RbAsO3 [Pm-3m, cubic]; DFT-LDA; density of states within about 0.4 eV of the Fermi level 0.327 states/eV per atom; shear modulus (Hill average) 121.3 GPa; Young's modulus (Hill average) 277.9 GPa; elastic constant C11 266.4 GPa; elastic constant C12 62.76 GPa; elastic constant C44 136.3 GPa